DFT results

Nb$_{4}$N$_{3}$ (I4/mmm, #139), Ni in solid solution, element-rich limits at μ$_{i}$ = μ$_{i}$(pure element) or where a vacancy formation energy reaches zero, other compounds neglected by r²SCAN (remark: not checked against measurements; this route is in doubt) -> equilibrium activation energy of diffusion as an interstitial, from its most stable site (Nb-rich) 3.54 eV, equilibrium activation energy of diffusion as an interstitial, from its most stable site (N-rich) 4.97 eV
WC (P$\bar{6}$m2, #187), V in solid solution, element-rich limits at μ$_{i}$ = μ$_{i}$(pure element) or where a vacancy formation energy reaches zero, other compounds neglected by RPBE on r2SCAN geometries (remark: not checked against measurements) -> equilibrium activation energy of diffusion as an interstitial, from its most stable site (W-rich) 10.32 eV, equilibrium activation energy of diffusion as an interstitial, from its most stable site (C-rich) 10.73 eV